Computed values

Ba2ZnScSe5 (space group Cmc21) by r²SCAN+rVV10 -> cell volume per atom 28 Å^3/atom
TiSeS (space group P2/m) by r²SCAN+rVV10 -> cell volume per atom 21 Å^3/atom
orthorhombic HfPSe (space group Immm, No. 71) by r²SCAN -> cell volume per atom 19 Å^3/atom
cubic Co₄AgSe₈ (space group F4̄3m, No. 216) by r²SCAN -> cell volume per atom 20 Å^3/atom